formula & space group & system & functional & result & measured \\
\hline
rhombohedral Cs6RbS3 & R-3 & - & GGA-PBE & total magnetic moment per atom 0.00 μ_B/atom & - \\
trigonal CaZn2As2 & P-3m1 & - & r²SCANh & theoretical smallest direct gap 1.38 eV; density 5.12 g/cm^3; energy above the lowest-energy combination of other phases -100 meV atom⁻¹ & density 5.06 g/cm³ (CaAl2Si2 type, X-ray density, X-ray diffraction) \\
tetragonal Li5Mn3P4 & P-42m & double counting: fixed, kelvin: 600 & PBEsol+DMFT at 600 K with a fixed double counting, paramagnetic & charge gap of the paramagnetic DMFT solution 0.0 eV; maximum persistent local magnetic moment along one axis in the paramagnetic state (DMFT) 3.6 μB; largest equal-time local moment ⟨m_z²⟩^(1/2) from dynamical mean-field theory (DMFT) 3.77 μB & - \\
orthorhombic CuSiNS & Pca2_1 & - & GGA-PBE & formation energy per atom -0.59 eV per atom & - \\
hexagonal Ba4Mn3O9 & P-6m2 & - & r²SCAN+U & formation energy per atom -2.55 eV per atom & - \\
tetragonal Cs2AgMnF6 & P4_2/mnm & - & r²SCAN & total magnetic moment per atom 0.40 μ_B/atom & - \\
cubic AgSbS2 & Fd-3m & - & r²SCAN & total magnetic moment per atom 0.00 μ_B/atom & - \\
tetragonal CsLi2SbS4 & I-42m & - & r²SCAN+rVV10 & formation energy per atom -0.99 eV per atom & - \\
La2BeP4 & I-42d & - & DD-r²SCANH with spin-orbit coupling & offset of the lowest direct gap above the band gap computed with DD-r²SCANH 0.22 eV & - \\
MgScReO6 & P-1 & - & r²SCAN+rVV10 & total magnetic moment per atom 0.00 μ_B/atom & - \\
monoclinic Fe3Cl8 & C2 & - & r²SCAN & bipolar splitting energy 0.75 eV & - \\
tetragonal La2Pt3 & P4/mbm & - & r²SCAN & total magnetic moment per atom 0.00 μ_B/atom & - \\